* KMgCuSe₂ (space group #13): PBEsol formation energy -0.9 eV atom⁻¹
* WRh₂Cu (100) surface (space group #139), 9.6 Å film: PBEsol density of states within about 0.2 eV of the Fermi energy 0.881 states/eV per atom
* RhGaO₄ (100) surface (space group #109), 9.5 Å film: HSE06 calculated band gap 0.0 eV
* Ag₂HgSiS₃Te (space group #8): PBEsol G_VRH 16.15 GPa, VRH Young's modulus 43.56 GPa, νH 0.348, longitudinal sound speed in the polycrystalline material 3.426 km s⁻¹, aggregate shear-wave velocity VS 1.653 km s⁻¹
* HfSn₃S₇Te (space group #156), Sc-on-Hf substitution (ScHf), 1 in 4: GAM density of states within about 0.4 eV of the Fermi energy 0.195 states/eV per atom
* ErVO4 (space group I41/a), (001) surface, 11.0 Å film: PBEsol largest local spin magnetic moment μ_spin 2.889 Bohr magnetons
* TaNb₄C₅ (space group #166), neutral C vacancy (VC) (site 2 of 3), 40-atom cell: HSE06 density of states within about 0.4 eV of the Fermi energy 0.308 states/eV per atom
* Hf₂TiSe₂Te₄, As-on-Te substitution (AsTe) (next to 3 Hf) in a sheet, 1 in 12: PET-OMat-S (machine-learned potential) substitution energy E_sub 0.9 eV
* B₄PAsSb₂ (space group #121), neutral Sb vacancy (VSb), 32-atom cell: WC calculated HOMO-LUMO gap 0.000 eV
* InGaAl₂N₄ (space group #156), neutral In vacancy (VIn) (site 2 of 2), 48-atom cell, from the pure elements: LDA (remark: doubtful: it includes the strain energy of another functional's geometry) formation energy 6.2 eV
* Ba₃YNb₂O₉ (space group #164): PBEsol a 5.880 Å, cell parameter along the c axis 7.219 Å
* NbRu₃Ge₂ (space group #123): r2SCAN formation energy -0.3 eV atom⁻¹
* Co₂Cu₂Al (10-11) surface (space group #166), 8.8 Å film: PBEsol average nearest-neighbour interatomic distance 2.387 Å, extent of the slab's atomic coordinates along the surface normal 7.543 Å, closest atom–atom distance 2.323 Å
* stannite Cu₂HgGeS₄, Ta-on-Cu substitution (TaCu), 1 in 8: r2SCAN calculated widest band gap in the vicinity of the Fermi level 0.421 eV, calculated HOMO-LUMO gap 0.421 eV; vs lab value: undoped Cu2HgGeS4 (high-temperature orthorhombic, Pmn21): band gap 1.6 eV
* Ti5Co4Cu (space group P4/mmm), (110) surface, 8.3 Å film: PET-OMat-S (machine-learned potential) surface energy per unit area 1.6 J/m²
* Y2Cu2Ga (space group Cmmm), (110) surface, 3.9 Å film: HSE06 calculated band gap 0.0 eV